PET-OMat-S (machine-learned potential) predicts that a (010)-oriented In$_2$Zn$_4$Zr$_3$ surface (C2/m) (4.4 Å film) has an E$_{surf}$ of 1.11 J m⁻².